Calculated properties

We ran DFT-r2SCAN on Ca2SnO4 (space group Imma) and found that its average partial charge on calcium by Bader partitioning is 1.58 e, its average partial charge on tin by Bader partitioning is 2.49 e and its average partial charge on oxygen by Bader partitioning is -1.41 e.